Calculated properties

Calculations on thermal atomic layer deposition of ruthenium from (p-cymene)(1,3-cyclohexadiene)ruthenium and H2O on the Ru(10-11) surface (doses: 10 Pa for 2 s then 100 Pa for 10 s, with 5 s purges, chd: 1,3-cyclohexadiene, cymene: p-cymene) with a mean-field microkinetic model on rev-vdW-DF2 (worse than guessing on published processes) (remark: this model missed its lab check; the model has no sink for the precursor's carbon, so any that stays limits growth; no growth of Ru, with solid C favoured; that may be false, as this functional puts deposition too far uphill) yield a net Ru deposition per ALD cycle at 100 °C of 0.00 atoms/nm² and a net Ru deposition per ALD cycle at 200 °C of 0.00 atoms/nm².